## the reaction CH3CH(CH3)OH* → CH3C(CH3)OH* + H* on Rh(111) precovered with 1.9 (Cp) per nm², 1.57 nm² cell
rev-vdW-DF2 results
remark: this method missed its lab check on clean surfaces' barriers; any barrier to entering the layer is left out
transition-state energy relative to the gas-phase reactant: 0.10 eV

## CH₃CH₂I(ads) → CH₂CH₂I(ads) + H(ads) on Me-amd-precovered (3.1 nm⁻²) Ru(0001), 1.59 nm² cell, Me-amd: N,N'-dimethylacetamidinate
RPBE//rev-vdW-DF2 results
remark: any barrier to entering the layer is left out; only an estimate, as no saddle converged; a reactant or product has no intact minimum; further bonds break past the saddle
transition-state energy relative to the gas-phase reactant: 2.63 eV

## CH₃CH(CH₃)OH* → CH₃CH(CH₃)O* + H* on Mo(110) precovered with 2.9 (CH₃)₃CN/nm², supercell area of 1.75 nm²
r2SCAN+rVV10//rev-vdW-DF2 results
remark: the same calculation in rev-vdW-DF2 missed its lab check on clean surfaces' barriers; any barrier to entering the layer is left out
transition-state energy relative to the gas-phase reactant: -0.43 eV

## HCOOH* → COOH* + H* on Ir(111) precovered with 3.9 CO/nm², supercell area of 1.03 nm²
rev-vdW-DF2 results
remark: this method missed its lab check on clean surfaces' barriers; any barrier to entering the layer is left out
transition-state energy relative to the gas-phase reactant: 0.10 eV